Simulation summary

InB3N4 (P-4m2)
functional: optB86b-vdW
enthalpy of formation: -0.62 eV atom⁻¹

CuIrSiS4 (Imma, No. 74)
functional: PET-OMat-S (machine-learned potential)
min. optical phonon freq. at Γ (imag. as negative): 79.19 1/cm
average κ_L at 300 K: 10.43 W/(m K)
orientation-averaged phonon thermal conductivity at 300 K for isotopically pure material: 10.51 W/(m K)

Al2Tl2TeSe3 (P3m1, No. 156)
functional: DFT-PBEsol
theoretical energy band gap: 0.00 eV

Ge5Si3 (Pm)
functional: MACE-MPA-0 (machine-learned potential)
min. optical phonon freq. at Γ (imag. as negative): 77.69 1/cm